Calculated properties

Sc3Rh2Al in P4/mmm, neutral Rh-on-Sc antisite (next to 4 Al, 4 Rh and 6 Sc), 24-atom cell / PBEsol+DMFT / largest lasting moment of a d shell in the paramagnet 0.073 μB / largest instantaneous moment of a d shell 1.191 μB
PdZr2H2 in I4/mmm, #139 / PBEsol+DMFT / largest lasting moment of a d shell in the paramagnet 0.021 μB / largest instantaneous moment of a d shell 0.807 μB / mass enhancement of the quasiparticles 1.006
CaRh3O4 in Pm-3n / PBEsol+DMFT / largest lasting moment of a d shell in the paramagnet 0.206 μB / largest instantaneous moment of a d shell 1.201 μB
OsRuFe2P4 in Pm / PBEsol+DMFT / largest lasting moment of a d shell in the paramagnet 0.266 μB / largest instantaneous moment of a d shell 1.631 μB / mass enhancement of the quasiparticles 1.346